Crystal  Space group  Case  Method  Calculated energy gap [eV]  lab value
NaLiTa2O6  R3  R3 order with 46% unlike pairs  HISS  7.12  -
AgSe  I4/m  +1.2% uniaxial strain along [001]  LDA  0.00  -
triclinic ZnCu2SiTe4  P1  -  HSE06  0.93  ZnCu2SiTe4 (tetragonal, I-42m): band gap 1.47 eV
trigonal WAlInO6  P-31c  -  PBE0  4.78  -
rhombohedral Bi2Sb2STe5  R3m  +2% uniaxial strain along [11-20], other dimensions held  HSE06+D3  0.75  -
cubic PdPt7  Fm-3m  +2.25% biaxial strain in the (001) plane, other dimensions held  PBEsol  0.00  -
orthorhombic MoZr5  Cmmm  at 16 GPa  PBEsol  0.00  -
trigonal MgTe (magnesium telluride)  P-3m1  -  M06  3.45  MgTe (phase not stated): band gap 3.6 eV
infinite-layer nickelate NiGdO2  -  at 4 GPa  HSEsol  0.00  -
rhombohedral Al3B4N6As  R3m  -0.8% biaxial strain in the (0001) plane  TPSS  0.00  -
cubic SnFeNbLi  F-43m  +1% biaxial strain in the (001) plane  HSE06  1.19  -
triclinic Ge4Zn2O4Br3Cl  P1  -  r2SCANh  3.31  -